Computed values

1. Bi3SbS3Te3 (Pm): r2SCAN+rVV10 ΔEf -0.33 eV/atom